{"compound": "MgGeN2", "space_group": "P3m1", "method": "LDA", "enthalpy of formation [eV atom⁻¹]": -0.67}
{"compound": "wurtzite CdSe", "method": "PBE+D3(BJ)", "enthalpy of formation [eV atom⁻¹]": -0.55, "experiment": "formation enthalpy -147.7 kJ/mol (α, 298.15 K, second-law evaluation, Knudsen effusion vapour pressure)"}
{"compound": "Co7Ta", "space_group": "P4/mmm", "method": "LDA", "remark": "doubtful: it includes the strain energy of another functional's geometry", "enthalpy of formation [eV atom⁻¹]": -0.08}
{"compound": "ZnMgSSe", "space_group": "P3m1", "method": "PBE", "enthalpy of formation [eV atom⁻¹]": -1.03}